Formula & Symmetry & Case & Theory & Result \\
\hline
MgCdS2 & R3m & -0.5% uniaxial strain along [0001] & r2SCAN & lattice parameter along the a axis 4.086 Å; unit cell dimension c 19.87 Å; crystallographic density D_x 3.483 g/cm3; mean nearest-neighbor separation 2.468 Å; shortest center-to-vertex distance in the Mg coordination polyhedron 2.437 Å; longest Mg–neighbour distance in the first coordination sphere 2.469 Å \\
monoclinic In2Ga4AlAsSb6 & Cm, no. 8 & - & HISS & hole effective mass (harmonic mean over directions) 0.219 m₀; excess enthalpy over a mechanical mixture of Imm2 Ga6AlAsSb6 and Imm2 In6AlAsSb6 7.126 meV/atom \\
Cs2POF5 & I4mm & - & MS-PBEl & computed smallest direct gap 5.080 eV \\
monoclinic K2LaYO4 & P2/m, no. 10 & - & LDA & volume 16.3 A^3/atom \\